KInBr4 in Pnna, interstitial hydrogen atom, optimal growth conditions for forming the defect by r2SCAN+rVV10 with HSE06 band edges → formation energy with Fermi level in mid gap 1.49 eV
Ba3(BO3)As in P63/mmc, Ba vacancy, site 4f at 1/3 2/3 0.6, in the growth that favours it most by r2SCAN with HSE06 band edges (remark: further charges may be stable) → formation energy with Fermi level in mid gap 0.58 eV
CsAgO in I4/mmm, samarium at the silver position, optimal growth conditions for forming the defect by r2SCAN+rVV10 with HSE06 band edges (remark: further charges may be stable) → formation energy with Fermi level in mid gap 5.05 eV
ordered In0.5Al0.5Sb in I-42d, magnesium at the aluminum position, optimal growth conditions for forming the defect by r2SCAN+rVV10 with HSE06 band edges → formation energy with Fermi level in mid gap 0.21 eV